Simulation summary

- rhombohedral Cd4HgS3Se2 (space group R3m, No. 160), (010) facet, 8.4 Å thick: r2SCAN EA 4.35 eV
- orthorhombic Ba3MgGe2 (space group Ibam, No. 72), (100) facet, 11.5 Å thick: HSE06 calculated band gap Eg 0.00 eV
- rhombohedral KClF2 (space group R-3m, No. 166), (11-20) facet, 8.6 Å thick: HSEsol calculated lowest direct band-gap energy E_dir 5.269 eV
- tetragonal Hf5Se4 (space group I4/m, No. 87), (110) facet, 21.9 Å thick: r2SCAN DOS within ~0.2 eV of EF 0.469 states/eV per atom
- hexagonal Mg6MnGa2 (space group P-62m, No. 189), (10-10) facet, 6.9 Å thick: HSE06 (remark: not the ground state; doubtful: it includes the strain energy of another functional's geometry) surface energy σ 0.70 J/m²
- tetragonal W2Mo (space group I4/mmm, No. 139): r2SCAN a 3.162 Å, unit-cell edge length c 9.483 Å, mass density 16.24 g cm⁻³, average distance from each atom to its closest neighbor 2.737 Å, shortest interatomic distance 2.737 Å
- rhombohedral BaCa2Mg2In2 (space group R-3m, No. 166): HSE06 DOS within ~0.2 eV of EF 0.264 states/eV per atom
- cubic RuPdP (space group F-43m, No. 216): MACE-MPA-0 (machine-learned potential) softest optical mode frequency at q = 0 (negative if unstable) 216.7 cm-1
- triclinic CuB2SnO6 (space group P-1, No. 2): r2SCAN a 4.659 Å, cell length b 4.695 Å, unit-cell edge length c 5.507 Å
- orthorhombic IrIn3 (space group Cmcm, No. 63), (010) facet, 9.6 Å thick: PBEsol surface energy σ 0.92 J/m²
- rhombohedral Ta5Ti3C8 (space group R3m, No. 160), P replacing C (site 2 of 8), dopant: P, 12.5%: PBEsol DOS within ~0.4 eV of EF 0.360 states/eV per atom
- orthorhombic YNbIr2Sb2 (space group Pmn21, No. 31): LDA (remark: doubtful: it includes the strain energy of another functional's geometry) E_f -0.71 eV atom⁻¹
- orthorhombic NbMoSi (space group Pnma, No. 62), (001) facet, 16.1 Å thick: HSE12s electron work function 4.50 eV
- tetragonal TiVO4 (space group I41md, No. 109): r2SCAN E_f -2.99 eV atom⁻¹
- Mo2V2S7Se (space group P3m1), neutral Mo vacancy (site 2 of 2), 36-atom cell, from the pure elements: rVV10 formation energy 5.61 eV
- monoclinic Ba3Sr3SnPb2Ge3 (space group C2, No. 5): r2SCAN mass density 5.645 g cm⁻³, average distance from each atom to its closest neighbor 3.159 Å, a 10.31 Å, cell length b 12.24 Å, unit-cell edge length c 6.790 Å, β (conventional cell) 101.7 degrees
- trigonal CoCu3Al6 (space group P3m1, No. 156), (11-20) facet, 6.1 Å thick: SevenNet-0 (machine-learned potential) surface energy σ 1.05 J/m²
- trigonal WMo2VTe8 (space group P3m1, No. 156): PBEsol+DMFT maximum dynamically screened moment of a d shell in the paramagnetic state 0.776 Bohr magnetons, instantaneous d-shell moment (maximum over sites) 2.009 Bohr magnetons
- YInZnS3 (space group Cmcm): HSE06 calculated largest Eg near the Fermi energy 2.606 eV, calculated energy gap between occupied and unoccupied states 2.606 eV
- monoclinic MoB (space group C2/c, No. 15), Pt replacing Mo, 1 of 14 replaced: r2SCAN DOS within ~0.4 eV of EF 0.416 states/eV per atom
- rhombohedral YRh2PdGa4 (space group R-3m, No. 166), (11-20) facet, 4.2 Å thick: PBEsol DOS within ~0.2 eV of EF 0.608 states/eV per atom
- Ba2CuZn (space group P63/mmc), (10-10) surface, 11.6 Å film: HISS calculated band gap Eg 0.00 eV
- monoclinic YCu4Ga8 (space group C2/m, No. 12): r2SCAN a 10.16 Å, cell length b 8.719 Å, unit-cell edge length c 5.216 Å
- hexagonal AuCuGa2O4 (space group P-6m2, No. 187), (11-20) facet, 7.5 Å thick: HISS+SOC calculated band gap Eg 1.80 eV
- tetragonal V2Ir9Ni (space group P4/mmm, No. 123), neutral Ir vacancy (site 2 of 4), pure-element reservoirs, 48-atom supercell: HSE06 (remark: doubtful: it includes the strain energy of another functional's geometry) formation energy 3.64 eV
- hexagonal TaCrB4 (space group P6/mmm, No. 191), (11-20) facet, 4.6 Å thick: PBEsol surface energy σ 3.02 J/m²
- rhombohedral Rb2KCu3AsP (space group R3m, No. 160): r2SCAN electron effective mass m* 0.48 m_0
- ZrTa2 (space group Fd-3m): r2SCAN DOS within ~0.4 eV of EF 1.836 states/eV per atom
- B2 CoAl, Li replacing Al, 1 of 16 replaced: PBEsol a 2.826 Å, average distance from the dopant site to its 8 nearest neighbors 2.464 Å, ΔV/V (per-atom volumes) -0.461 %
- triclinic LiInI4O12 (space group P-1, No. 2), freestanding sheet, 2L: r2SCAN+D3(BJ) ionization potential (IP) 7.22 eV
- triclinic ZnHgGe2P2As2 (space group P1, No. 1): PBEsol (remark: doubtful: the gap is so narrow that the bands may be inverted) hole eff. mass (directional harmonic avg.) 0.151 m_0
- NaAcPb2S4 (space group I4/mmm): r2SCAN+SOC hole eff. mass (directional harmonic avg.) 0.112 m_0